Calculated properties

Q: What does r2SCAN+rVV10 give for TlScTe₂ (P6₃/mmc)?
A: The shortest Sc–Te distance is 2.94 Å and the shortest Tl–Te distance is 3.42 Å.

Q: What does r2SCAN meta-GGA give for YAg₂Zn₅ (Immm)?
A: The shortest Ag–Zn distance is 2.57 Å and the shortest Y–Ag distance is 3.18 Å.